Computed values

ZrHf<sub>4</sub>Co (P4/mmm), constrained to the ZrTi<sub>4</sub>Co lattice / HSE / calculated band gap: 0.00 eV
VMo<sub>2</sub>Si<sub>3</sub>C<sub>6</sub> (P3m1), +3% uniaxial strain parallel to [1-100] / HSE / calculated band gap: 0.00 eV
C2H3N (P21/c), at 1.5 GPa / r2SCAN+D3(BJ) / electron effective mass: 1.67 m_e
Sr<sub>3</sub>Sc<sub>2</sub>O<sub>6</sub> (I4/mmm) / MACE-MPA-0 (machine-learned potential) / bulk modulus: 101 GPa